Q: What does DFT (r2SCAN) give for MgB9N (R-3m)?
A: The average Mg Bader charge is 1.72 e, the average B Bader charge is 0.06 e and the average N Bader charge is -2.29 e.

As measured, CaTh(PO4)2 (brabantite, P21/c) has a refractive index of 1.78 (single crystal, at 589 nm).
Q: What does r2SCAN shifted to the HSE06 gap give for CaTh(PO4)2 (P-1)?
A: The index of refraction at 589 nm for light polarized 25° from the c-axis is 1.75, the refractive index at 589 nm in a direction 29° from the b axis is 1.77 and the refractive index for 589 nm light polarised parallel to the a-axis is 1.79.